harmonic transition-state theory on r2SCAN+rVV10//rev-vdW-DF2 gives the reaction MoCp2Cl2* → MoCp2Cl* + Cl* on Mo(110) precovered with 6.8 Cl per nm² (A = 1.75 nm²) (remark: the same calculation in rev-vdW-DF2 missed its lab check on clean surfaces' barriers; an adsorbed state may be short-lived; no saddle, as the path falls straight to the products; may be too fast, as any rise to the separated fragments isn't counted) a log10 of the forward rate constant in s⁻¹ (200 °C) of 9.5, a log10 of the forward rate constant in s⁻¹ (300 °C) of 10.0 and a log10 of the forward rate constant in s⁻¹ (400 °C) of 10.3.
harmonic transition-state theory on optB88-vdW//rev-vdW-DF2 gives Si2Cl6(ads) → 2 SiCl3(ads) on NiSi2(111) (Si-terminated) with a preadsorbed Ni coverage of 15.6 nm⁻² (A = 1.15 nm²) (remark: the same calculation in rev-vdW-DF2 missed its lab check on clean surfaces' barriers; only an estimate, as no saddle converged; further bonds break past the saddle) a log10 of the forward rate constant in s⁻¹ (200 °C) of 9.6, a log10 of the forward rate constant in s⁻¹ (300 °C) of 10.1, a log10 of the forward rate constant in s⁻¹ (400 °C) of 10.4, a log10 of the backward rate constant in s⁻¹ (300 °C, per site at unit coverages) of -10.2 and a log10 of the reaction probability per collision from the gas (300 °C) of 0.0.
harmonic transition-state theory on optB88-vdW//rev-vdW-DF2 predicts that the dissociation step *WO(C2H4)Cl3 → *WOCl3 + *C2H4 on the (110) facet of W (remark: the same calculation in rev-vdW-DF2 missed its lab check on barriers; only an estimate, as no saddle converged) has a log10 of the forward rate constant in s⁻¹ (300 °C) of 5.5, a log10 of the forward rate constant in s⁻¹ (400 °C) of 6.7 and a log10 of the backward rate constant in s⁻¹ (300 °C, per site at unit coverages) of -2.1.
harmonic transition-state theory on r2SCAN+rVV10//rev-vdW-DF2 predicts that the reaction HCHO* → HCO* + H* on Ru(0001) precovered with 1.3 cod per nm² (1.59 nm² cell, cod: 1,5-cyclooctadiene) (remark: the same calculation in rev-vdW-DF2 missed its lab check on clean surfaces' barriers) has a log10 of the forward rate constant in s⁻¹ (200 °C) of 11.8, a log10 of the forward rate constant in s⁻¹ (300 °C) of 12.1, a log10 of the forward rate constant in s⁻¹ (400 °C) of 12.3 and a log10 of the backward rate constant in s⁻¹ (300 °C, per site at unit coverages) of 7.0.
harmonic transition-state theory on RPBE//rev-vdW-DF2 predicts that the reaction Ni(CH2CHCH2)(Cp)* → Ni(Cp)* + CH2CHCH2* on Ni/Si-terminated NiSi(111) precovered with 2.6 H per nm² (1.16 nm² cell) (remark: the layer rearranges into a higher form than its reference, and a lower one may exist; the barrier may be too high, as the path starts above the reactants' lowest state; may be too fast, as any rise to the separated fragments isn't counted; the reactant is unbound in this method, so this means little) has a log10 of the forward rate constant in s⁻¹ (200 °C) of 3.1, a log10 of the forward rate constant in s⁻¹ (300 °C) of 5.0 and a log10 of the forward rate constant in s⁻¹ (400 °C) of 6.2.
harmonic transition-state theory on RPBE//rev-vdW-DF2 predicts that splitting of chemisorbed AlCl2F into adsorbed AlClF and a chlorine adatom on Al-terminated NiAl(100) has a log10 of the forward rate constant in s⁻¹ (200 °C) of 10.8, a log10 of the forward rate constant in s⁻¹ (300 °C) of 11.2, a log10 of the forward rate constant in s⁻¹ (400 °C) of 11.5, a log10 of the backward rate constant in s⁻¹ (300 °C, per site at unit coverages) of 10.0 and a log10 of the reaction probability per collision from the gas (300 °C) of 0.0.
harmonic transition-state theory on RPBE//rev-vdW-DF2 gives SiH2Cl2* → SiH2Cl* + Cl* on Si-terminated Mo3Si(110) with 8.9 Cl nm⁻² preadsorbed (A = 1.35 nm²) (remark: it may split as it lands; the layer rearranges into a higher form than its reference, and a lower one may exist; DFT didn't follow the whole path; the reactant is unbound in this method, so this means little) a log10 of the forward rate constant in s⁻¹ (200 °C) of -34.6, a log10 of the forward rate constant in s⁻¹ (300 °C) of -26.7 and a log10 of the forward rate constant in s⁻¹ (400 °C) of -21.0.
harmonic transition-state theory on r2SCAN+rVV10//rev-vdW-DF2 gives breakdown of CH2C(O)CC(CH)O* into CH2C(O)CCO* and CH* on an Ir(211) surface carrying a preadsorbed O layer of 3.7 atoms per nm² (A = 1.09 nm²) (remark: the same calculation in rev-vdW-DF2 missed its lab check on clean surfaces' barriers) a log10 of the forward rate constant in s⁻¹ (200 °C) of -2.1, a log10 of the forward rate constant in s⁻¹ (300 °C) of 0.9, a log10 of the forward rate constant in s⁻¹ (400 °C) of 2.9 and a log10 of the backward rate constant in s⁻¹ (300 °C, per site at unit coverages) of 0.7.
harmonic transition-state theory on RPBE//rev-vdW-DF2 gives the reaction ZrCp2Cl* → ZrCp2* + Cl* on Si-terminated ZrSi2(021) (axes c < a < b) a log10 of the forward rate constant in s⁻¹ (200 °C) of 4.2, a log10 of the forward rate constant in s⁻¹ (300 °C) of 5.7, a log10 of the forward rate constant in s⁻¹ (400 °C) of 6.7 and a log10 of the backward rate constant in s⁻¹ (300 °C, per site at unit coverages) of 3.3.
harmonic transition-state theory on r2SCAN+rVV10//rev-vdW-DF2 predicts that SiH2SiH2_ads → 2 SiH2_ads on HfSi(210) (Si termination, b < c < a) (remark: the same calculation in rev-vdW-DF2 missed its lab check on barriers) has a log10 of the forward rate constant in s⁻¹ (200 °C) of 2.8, a log10 of the forward rate constant in s⁻¹ (300 °C) of 4.6, a log10 of the forward rate constant in s⁻¹ (400 °C) of 5.8 and a log10 of the backward rate constant in s⁻¹ (300 °C, per site at unit coverages) of 7.3.
harmonic transition-state theory on rev-vdW-DF2 gives the reaction SiI* + H* → HI* + Si* on Si-terminated TaSi2(10-12) precovered with 7.9 Si per nm² (A = 1.53 nm²) (remark: this method missed its lab check on clean surfaces' barriers; the surface itself rearranges) a log10 of the forward rate constant in s⁻¹ (200 °C, per site at unit coverages) of 3.4, a log10 of the forward rate constant in s⁻¹ (300 °C, per site at unit coverages) of 5.2 and a log10 of the forward rate constant in s⁻¹ (400 °C, per site at unit coverages) of 6.5.
harmonic transition-state theory on rev-vdW-DF2 predicts that the reaction Rh(EtCp)(cod)* + O* → Rh(cyclo[CH2CH2CHCHCH2CHCHCH])(EtCp)* + OH* on Rh(111) precovered with 7.6 O per nm² (1.57 nm² cell, cod: 1,5-cyclooctadiene) (remark: this method missed its lab check on clean surfaces' barriers; includes a transfer of charge that depends on the cell, and is probably overstated; the layer has a lower arrangement that the search missed; the layer rearranges into a higher form than its reference, and a lower one may exist; the search may have missed a lower arrangement of the layer; may be too fast, as any rise to the separated fragments isn't counted) has a log10 of the forward rate constant in s⁻¹ (200 °C, per site at unit coverages) of 5.6, a log10 of the forward rate constant in s⁻¹ (300 °C, per site at unit coverages) of 6.9 and a log10 of the forward rate constant in s⁻¹ (400 °C, per site at unit coverages) of 7.8.
harmonic transition-state theory on r2SCAN+rVV10//rev-vdW-DF2 gives the reaction cyclo[C(CH3)CH2CH2CHCH]* → MeCpH* + H* on Hf/N-terminated HfN(100) (MeCpH: 1-methylcyclopentadiene) (remark: the same calculation in rev-vdW-DF2 missed its lab check on barriers) a log10 of the forward rate constant in s⁻¹ (200 °C) of 1.3, a log10 of the forward rate constant in s⁻¹ (300 °C) of 3.5, a log10 of the forward rate constant in s⁻¹ (400 °C) of 5.0 and a log10 of the backward rate constant in s⁻¹ (300 °C, per site at unit coverages) of 0.2.
harmonic transition-state theory on optB88-vdW//rev-vdW-DF2 predicts that the bond-breaking step Si(CH3)(CHCH2)* → SiCH3* + CH2CH* on the Al/Cu-terminated (101) slab of θ-CuAl2 (remark: the same calculation in rev-vdW-DF2 missed its lab check on barriers; the surface itself rearranges) has a log10 of the forward rate constant in s⁻¹ (200 °C) of 6.3, a log10 of the forward rate constant in s⁻¹ (300 °C) of 7.6, a log10 of the forward rate constant in s⁻¹ (400 °C) of 8.5 and a log10 of the backward rate constant in s⁻¹ (300 °C, per site at unit coverages) of 6.4.
harmonic transition-state theory on rev-vdW-DF2 predicts that splitting of chemisorbed CH3C(CH3)NCHCH2 into adsorbed CH3C(CH3)NCHCH and a hydrogen adatom on Al-terminated Ni2Al3(10-11) (remark: this method missed its lab check on barriers) has a log10 of the forward rate constant in s⁻¹ (200 °C) of 1.3, a log10 of the forward rate constant in s⁻¹ (300 °C) of 3.4, a log10 of the forward rate constant in s⁻¹ (400 °C) of 4.9, a log10 of the backward rate constant in s⁻¹ (300 °C, per site at unit coverages) of 4.3 and a log10 of the reaction probability per collision from the gas (300 °C) of 0.0.
harmonic transition-state theory on r2SCAN+rVV10//rev-vdW-DF2 predicts that the reaction Al(CH3)2(Cp)* → Al(CH3)2* + (Cp)* on Al/Ru-terminated RuAl(110) (remark: the same calculation in rev-vdW-DF2 missed its lab check on barriers; an adsorbate's ring lies on the surface, and has nearly left its metal; the slab's lower magnetic state isn't used; further bonds break past the saddle) has a log10 of the forward rate constant in s⁻¹ (200 °C) of 9.8, a log10 of the forward rate constant in s⁻¹ (300 °C) of 10.6 and a log10 of the forward rate constant in s⁻¹ (400 °C) of 11.1.